crystal; symmetry; system; method; result; expt.
HfNb₂O₉Pb₃; Cmmm, orthorhombic; biaxially strained by +2.4% in the (001) plane, cell otherwise fixed; PBEsol; "D(E) averaged from about 0.4 eV below to about 0.4 eV above E_F 0.321 states/eV per atom; avg. in-plane stress (+ = tension) 9.392 GPa"; -
CGe₂Si₅Sn₂; Imm2, orthorhombic; pressurized to 3 GPa; PBEsol; total DOS at the Fermi energy 0.126 states/eV per atom; -
Na₂O; Pn3̄m, cubic; -; PBEsol; "density 1.650 g/cm³; nearest-neighbor distance averaged over all atoms 2.164 Å; unit cell dimension a 4.997 Å; average Na-site bond length (2 nearest neighbors) 2.164 Å"; Na2O (Fm-3m): density 2.36 g/cm³
AlHf₂KOS₅; Amm2, orthorhombic; -; SevenNet-l3i5 (machine-learned potential); formation energy from the elements -1.55 eV per atom; -
Ag₂GaO₈V₃; C2/m, monoclinic; -; PBE+U; average volume per atom 12.1 Å³/atom; -
C₅Hf₂NbTi₂; Imm2, orthorhombic; +2% equibiaxial strain in (001); r2SCAN; "D(E) averaged from about 0.2 eV below to about 0.2 eV above E_F 0.203 states/eV per atom; ΔE vs. the undeformed cell 16.37 meV per atom; avg. in-plane stress (+ = tension) 11.26 GPa"; -
Si₂Ti; Fm3̄m, cubic; -; PBE; formation energy from the elements 0.17 eV per atom; Si2Ti (Fddd): formation enthalpy -42.9 kcal/mol (298 K)
O₈TaTiV₂; Cm, monoclinic; biaxially strained by -3% in the (001) plane, cell otherwise fixed; r²SCAN+D3(BJ); net magnetic moment μ 0.25 μB per atom; -